Task: estimate the r²SCAN+rVV10 result for the (110) surface plane of Hf$_{5}$MoFe$_{4}$ (space group P4/mmm) (film 8.8 angstroms in thickness).
Answer: magnetization M 0.48 Bohr magnetons per atom

Q: What does PBEsol give for the (100) surface plane of Co$_{3}$Cu$_{4}$ (space group I4mm) (film 6.2 angstroms in thickness)?
A: The magnetization M is 0.73 Bohr magnetons per atom.

Q: What does PBEsol give for a (001) slab of NiAu (thickness t ≈ 14 Å)?
A: The magnetization M is 0.26 Bohr magnetons per atom.

Task: estimate the BEEF-vdW result for LiAg$_{3}$Ru$_{2}$O$_{6}$ (space group C2/m).
Answer: magnetization M 0.33 Bohr magnetons per atom

Q: What does PBEsol give for a (100) slab of BaYb$_{2}$NiO$_{5}$ (roughly 7 Å in thickness, outermost Ni sites occupied by Mn) (remark: doubtful)?
A: The magnetization M is 0.39 Bohr magnetons per atom.

Q: What does PBEsol give for a (10-10) film of Mg2Eu (about 11 Å thick, with Ca for the outermost Eu)?
A: The magnetization M is 1.22 Bohr magnetons per atom.

Task: estimate the LDA result for CsInVCl$_{6}$ (space group P312) (remark: not the ground state).
Answer: magnetization M 0.33 Bohr magnetons per atom

Q: What does r²SCAN+rVV10 give for Zr2SnMo3Se12 (space group P312)?
A: The magnetization M is 0.33 Bohr magnetons per atom.

Q: What does PBEsol give for the (110) surface plane of Li$_{4}$IrO$_{4}$ (space group I4/m) (film 10.1 angstroms in thickness) (remark: not the ground state; doubtful: two programs disagree under PBEsol)?
A: The magnetization M is 0.33 Bohr magnetons per atom.

Task: estimate the MGGAC result for the (100) surface plane of Hf$_{4}$Fe (space group I4/m) (film 7.7 angstroms in thickness).
Answer: magnetization M 0.16 Bohr magnetons per atom

When MgFeAlO4 (spinel, Fd-3m) is measured, the saturation moment per atom is 0.043 μB.
Task: estimate the PBEsol result for MgFeAlO$_{4}$ (space group Imma) (remark: not the ground state).
Answer: magnetization M 0.71 Bohr magnetons per atom

Task: estimate the r²SCAN result for Rh2NdP2 (space group P4/nmm, no. 129).
Answer: magnetization M 0.65 Bohr magnetons per atom